initially bare CoSi2(111), ending in a Si-Co-Si trilayer, after adsorbing 0.9 I per nm², 1.10 nm² cell by r2SCAN+rVV10 (remark: from a provisional projection) => mean I-Co ICOHP (added I bonded to 1 Co and 1 Si) -1.14 eV, mean I-Co bond order ICOBI (added I bonded to 1 Co and 1 Si) 0.25, mean I-Si ICOHP (added I bonded to 1 Co and 1 Si) -3.49 eV, mean I-Si bond order ICOBI (added I bonded to 1 Co and 1 Si) 0.59